crystal & symmetry & case & theory & remark & result \\
\hline
La-doped polar orthorhombic Hf0.5Zr0.5O2 (Pca2₁) with La on 6.25% of cation sites and charge-compensating vacancies on 1.56% of O sites & - & (001) film with εxx = εyy = -2% in the film plane, one Hf15Zr15La2O63 SQS supercell, homogeneous reversal via space group Pbcm, O atoms traversing the cation planes & LDA & not checked against measurements & ferroelectric switching barrier 129.5 meV per formula unit; energy of the switched state referenced to the as-built state, dopants staying on the same sites 3.7 meV per formula unit; half the switched polarization along c 65.5 μC cm⁻² \\
bare m-HfO2(-111) surface & - & one impact of a neutral 5 eV Cl atom, incident along the normal, aimed at a point 0.1 Å from the highest Hf atom, on a line that passes 1.69 Å from O at the top and 0.10 Å from Hf 0.9 Å below the top, slab at 0 K, at the moment of the greatest force on the projectile & RPBE on r2SCAN geometries & not checked against measurements; one trajectory, not a mean & relative potential energy (reference: substrate at rest, projectile far from the surface) 4.65 eV \\
NbN & P-6m2 & Ru migration by the interstitial mechanism & r2SCAN & - & Bader atomic charge of ruthenium in the transition-state configuration -0.66 e; transition-state ruthenium magnetic moment 0.0 Bohr magnetons; V_rel (saddle point) 24.5 Å^3; nearest ruthenium-nitrogen distance at the transition state 1.94 angstrom; nearest ruthenium-niobium distance at the transition state 2.29 angstrom \\
gaseous BMe2I & - & name: iododimethylborane & ωB97M-V//ωB97X-D3(BJ) & - & VIE 9.27 eV; adiabatic ionization energy 9.08 eV \\
m-zirconium oxide & - & Au_Zr defect, lowest-energy structure taken separately for each charge & HSE06 & not checked against measurements & (+/-) CTL above the VBM 1.39 eV; pressure coefficient of ε(+1/-1) − EV 12 meV/GPa; pressure coefficient of the (+1/-1) transition level relative to the conduction band, as depth below the CBM -16 meV/GPa \\
the gas-phase dissociation AlHPh → AlPh + H & - & - & r2SCAN-D4//ωB97X-D3(BJ) & not checked against measurements & D_0 2.22 eV \\
gas-phase reaction AsCl2 → AsCl + Cl & - & - & CCSD(T)//PBE0-D3(BJ) & - & bond dissociation enthalpy at 298 K 294.7 kJ/mol \\
parallel-plate capacitor of wurtzite-type AlN(0001) with both V(110) plates grounded & - & 8 cation planes thick, bcc V strained to fit the film, abrupt single-domain model, planes counted from the interface that the polarization points away from & r2SCAN+rVV10 & not checked against measurements & out-of-plane polar cation–anion displacement δz in cation plane 1 0.62 angstrom; out-of-plane polar cation–anion displacement δz in cation plane 2 0.60 angstrom; out-of-plane polar cation–anion displacement δz in cation plane 3 0.61 angstrom; out-of-plane polar cation–anion displacement δz in cation plane 4 0.61 angstrom; out-of-plane polar cation–anion displacement δz in cation plane 5 0.61 angstrom; out-of-plane polar cation–anion displacement δz in cation plane 6 0.61 angstrom \\
a bilayer of α-In2Se3-type Ga2Se3 (fourfold side up) on α-In2Se3-type Ga2Se3 (fourfold side down) in AbBcA CaBbC stacking & - & sites lettered from the bottom, anions in capitals & optB86b-vdW & not checked against measurements & E_VBM − E_vac (top side) -4.993 eV; conduction band minimum relative to the top vacuum level -4.237 eV \\
gas-phase reaction SiI3CH2CHCH2 → SiI2CHCHCH2 + HI & - & - & ωB97M-V//PBE0-D3(BJ) & this method missed its lab check on main-group barriers & Eyring activation enthalpy at 298 K (single step) 301.5 kJ/mol \\
the gas-phase ion-pair formation e⁻ + MoMeF5 → MoF5⁻ + CH3⁺ + e⁻ & - & - & CCSD(T)//ωB97X-D3(BJ) & not checked against measurements; a large triples correction & thermochemical threshold at 0 K 7.53 eV \\
reduced-density amorphous InGaZnO4 (ρ = 4.75 g cm⁻³) & - & O atom (bonded to 1 In and 3 Zn; 3.95 Å from the defect) at interstitial H (charge -1; as a hydroxyl; nearest metals Zn at 2.4 Å, In at 2.6 Å, In at 2.6 Å, In at 2.9 Å and Zn at 3.2 Å) & LAK on r2SCAN geometries & such values missed their lab check; a learned potential made the glass; it may ionize in a larger cell; metals trap two of the electrons, and in HSE06 such forms are almost never as stable as charge +1 & nuclear quadrupole coupling constant C_Q of ¹⁷O 3.61 MHz \\
fluorinated α-Al2O3(0001), θ(F) = 15.3 nm⁻² & - & ligand transfer F* + NbCl5 → Cl* + NbFCl4, which hands Cl to a top Al atom (originally bonded to 3 O and 3 F), surface area of 1.37 nm² per cell & r2SCAN+rVV10 & this method missed its lab check on barriers; a surface atom is also pulled from its site; the products lie above the transition state; the saddle covers only part of the step & energy barrier from the adsorbed state 1.97 eV; transition-state energy relative to the separated reactants 1.60 eV \\
an O vacancy with added H near the interface of amorphous SiO2 on amorphous InGaZnO4 & - & 5.6 Å into the amorphous SiO2 from interface 1 & HSE06 & one site in one model; the passivant doesn't stay bonded at the defect; its depth differs with its charge; this method missed its lab check & isotropic hyperfine coupling constant A_iso of the 29Si nucleus with the most spin density, charge state +2 -1203.9 MHz \\
niobium arsenide & I41md, tetragonal & freestanding NW (wire axis ∥ [110], D = 0.43 nm), 4-atom Nb2As2 repeat unit, axial transport at 300 K & r2SCAN & not checked against measurements; magnetic here, unlike the bulk, perhaps spuriously & conductance in the ballistic limit 1.50 G₀; conductance per unit cross-section in the ballistic limit 0.804 ×10¹⁵ S/m²; specific ballistic conductance (G/A) divided by its bulk value 14.3; σ/σ_bulk in the constant relaxation time approximation with τ = τ_bulk 28.9; percentage of ballistic conductance carried by majority-spin electrons 67 % \\
adsorbed CHCOH on Ni(111) & - & - & detailed balance with unit sticking on rev-vdW-DF2 & this method missed its lab check on binding energies & common logarithm of the desorption rate coefficient k_des in s⁻¹ at 200 °C -16.4; common logarithm of the desorption rate coefficient k_des in s⁻¹ at 300 °C -10.4; common logarithm of the desorption rate coefficient k_des in s⁻¹ at 400 °C -6.2 \\